With r2SCAN+D3(BJ)-ATM, we obtain for Se(S)[0] in a sheet of In3GaSe3S (32-atom host supercell) a computed max. energy gap near EF of 1.989 eV and a computed energy separation between the highest filled and lowest empty states of 1.989 eV.

Calculations on V(Rb)[0] in Rb2OsO2F4 (space group C2/m, #12) (36-atom host supercell) with r2SCAN0 (remark: doubtful) yield a computed max. energy gap near EF of 2.451 eV.

With r²SCAN, we obtain for the (010) surface of RuBiSb (space group P21/c) (10.2 Å film) an electron work function of 4.56 eV.

Calculations on a (010)-oriented surface of Y4N2Te3 (space group C2/m, #12) (film thickness 6.1 Å) with HLE16 yield an ionisation energy of 4.75 eV.

Calculations on a (110)-oriented surface of LiZrPtGa (space group F-43m, #216) (film thickness 4.4 Å) with r2SCAN+rVV10 yield a surface formation energy of 1.82 J/m^2.

With HSE, we obtain for Cd2Cu3Ga (space group P6_3/mmc, #194) (remark: doubtful) an electronic density of states near the Fermi level (within about 0.4 eV) of 0.153 states/eV per atom.

With MS-B86bl, we obtain for Sb2SnSe5 (space group P1) (remark: doubtful) a reciprocal of the direction-averaged inverse hole effective mass of 1.051 m_e.

With HISS, we obtain for V(Ta)[0] (4-fold site) in BaTa5O8 (space group P4/m, #83) (28-atom host supercell) an electronic density of states near the Fermi level (within about 0.4 eV) of 0.173 states/eV per atom.

With r²SCAN, we obtain for Co(Fe) (next to 4 Hf and 4 Zr) in Hf3ZrFe4 (space group P4/mmm, #123) (on 1 of 16 sublattice sites) (remark: doubtful) an electronic density of states near the Fermi level (within about 0.4 eV) of 0.479 states/eV per atom, a spin polarisation near the Fermi level of 4.11 %, a total magnetization of the cell of 1.925 Bohr magnetons and a largest atomic spin magnetic moment of 1.239 Bohr magnetons.

Calculations on Cu3AgBi2O6 (space group P21/c) with r²SCAN yield a B0 of 104 GPa.

With HSE, we obtain for a neutral Hf vacancy (next to 8 Hf and 4 In) in Hf6InAl (space group P4/mmm) (32-atom cell, from the pure elements) (remark: doubtful: it includes the strain energy of another functional's geometry) a formation energy E_f of 2.06 eV.

With SevenNet-0 (machine-learned potential), we obtain for the (100) surface of AgZn2GaO4 (space group I-42m) (7.2 Å film) a surface formation energy of 1.03 J/m^2.

With HSE, we obtain for a neutral Al vacancy in SrAl2As2 (space group P63/mmc) (40-atom cell) a computed energy separation between the highest filled and lowest empty states of 0.000 eV.

Calculations on V(Al)[0] (8-fold site) in HfTiCo2Cu2Al2 (space group P-4m2, #115) (32-atom host supercell) with GGA-PBEsol yield an electronic density of states near the Fermi level (within about 0.4 eV) of 0.729 states/eV per atom.

With HISS, we obtain for the (110) surface of Li3NbO4 (space group Pmn21) (8.5 Å film) a computed band-gap energy of 7.35 eV.

With rev-vdW-DF2, we obtain for Sr6LiMgIn4 (space group C2/m) (remark: doubtful: it includes the strain energy of another functional's geometry) an E_f of -0.34 eV atom⁻¹.

With GGA-PBEsol, we obtain for La3GeS2 (space group Immm, #71) (remark: without LO-TO splitting) a top zone-centre optical mode of 234 cm^-1.

Calculations on Na3CrO4 (space group I-42m) with r²SCAN yield an E_f of -1.97 eV atom⁻¹.

Calculations on N(i)[0] in La2Zn4InGa3 (space group P-4m2, #115) (pure-element reservoirs, 30-atom supercell) with HSE (remark: doubtful: it includes the strain energy of another functional's geometry) yield a formation energy E_f of 0.79 eV.

Calculations on Ga2Al3BSb6 (space group Cm) with MACE-MPA-0 (machine-learned potential) yield an average volume per atom of 27.9 Å³/atom.

Calculations on In(Ag)[0] (10-fold site) in Au3Ag2In4 (space group P3m1, #156) (36-atom host supercell) with r2SCAN+SOC yield an electronic density of states near the Fermi level (within about 0.4 eV) of 0.334 states/eV per atom.

Calculations on V(Rh)[0] in LaRhPdSbAs (space group P4/nmm, #129) (pure-element reservoirs, 30-atom supercell) with rev-vdW-DF2 (remark: doubtful: it includes the strain energy of another functional's geometry) yield a formation energy E_f of 1.05 eV.

Calculations on a (100)-oriented surface of Mg4ScSe5 (space group I4/mmm, #139) (film thickness 3.8 Å) with HSE yield an electronic density of states near the Fermi level (within about 0.2 eV) of 0.373 states/eV per atom.

With HSE12, we obtain for a (100)-oriented surface of Ag4Al5 (space group P-1, #2) (film thickness 12.1 Å) an electron work function of 4.17 eV.